DFT results

hexagonal NaBeAs (P6_3/mmc, hexagonal), temperature: 900, bands: hse06, carriers: holes, doping: 19 by r²SCAN's bands fitted to HSE06's (without spin-orbit coupling) => HSE06 bandgap used in the calculation 1.99 eV
antiperovskite Ti3TlC by DFT (r2SCAN) => density 7.83 g/cm³, energy above the convex hull of competing phases 15 meV per atom, atomisation energy per atom 5.28 eV atom⁻¹, density of states at the Fermi level 0.58 per eV per atom